Calculations on Al3AgFe2 (P4/mmm) with PBEsol+DMFT yield a largest long-lived d-shell local moment in the paramagnetic state of 0.415 Bohr magnetons, a maximum instantaneous local moment of a d shell of 1.669 Bohr magnetons and a mass enhancement m*/m of 1.526.
With GGA-PBEsol, we obtain for substitutional In on the Al site (In_{Al}) (next to 6 Al, 3 Co, 2 Ni and 3 Rh) in Al3NiCoRh (P3m1) (11.1% In substitution) a DOS within ~0.4 eV of E_F of 0.568 states/eV per atom, a spin polarisation near the Fermi level of -0.18 %, a net magnetic moment of the simulation cell (spin only) of 1.83 Bohr magnetons and a maximum local spin moment of 0.402 Bohr magnetons.
With r2SCAN meta-GGA, we obtain for Ca2TiIr3 (P63/mmc) a DOS within ~0.4 eV of E_F of 0.644 states/eV per atom.
Calculations on the Pd2PtLa2 (010) surface (Immm) (slab thickness = 13.3 Å) with HSE06 hybrid DFT yield a work function φ of 3.30 eV.
With GGA-PBEsol, we obtain for YCaS2 (P63/mmc) an incompressibility of 78 GPa.
Calculations on neutral N at an interstitial site (N_{i}) in Y3LaTe4 (Cmmm) (periodic cell with 48 atoms) with r2SCAN meta-GGA yield a DOS within ~0.4 eV of E_F of 0.569 states/eV per atom.
With r2SCAN meta-GGA, we obtain for Sn2CuAu (P-3m1) a unit-cell parameter a of 4.251 angstrom and a length of lattice vector c of 15.91 angstrom.
With GGA-PBEsol, we obtain for TiTa3C3Si (Cm) (remark: without LO-TO splitting) an ω_max(Γ) of 756 1/cm.
With GGA-PBEsol, we obtain for a neutral Sc vacancy (site 3 of 3) in Sc5SiS5 (C2/m) (44-atom cell, from the pure elements) a ΔE_f of 4.59 eV.
Calculations on ReSrO3 (C2/m) with r2SCAN meta-GGA (remark: doubtful) yield a direction-averaged hole mass m_h (harmonic mean) of 2.346 m_e.
Calculations on the (10-11) surface of SrMg2P2O8 (P-3) (7.8 Å film) with r2SCAN+rVV10 yield a specific surface energy of 0.59 J/m2.
Calculations on a neutral missing As atom (V_{As}) (site 1 of 2) in In3N2As (Cm) (periodic cell with 36 atoms) with r2SCAN meta-GGA yield a DOS within ~0.4 eV of E_F of 0.105 states/eV per atom.
Calculations on substitutional Ag on the Os site (Ag_{Os}) in Os2B3 (P63/mmc) (site fraction 1/16) with r2SCAN meta-GGA yield a unit-cell parameter a of 2.940 angstrom, a length of lattice vector c of 12.90 angstrom, a doped-site bond distance d_avg, averaged over the 7 nearest neighbours of 2.272 angstrom and a relative variation of the volume per atom of 1.016 %.
Calculations on InBi (P4/nmm) with HSEsol yield a DOS within ~0.4 eV of E_F of 0.240 states/eV per atom.
Calculations on the Pt3Ru2 (10-11) surface (R-3m) (slab thickness = 9.4 Å) with GGA-PBEsol yield a specific surface energy of 2.65 J/m2.
With N12, we obtain for a neutral missing In atom (V_{In}) in InPdTiMg (P4mm) (periodic cell with 32 atoms) a DOS within ~0.4 eV of E_F of 0.892 states/eV per atom.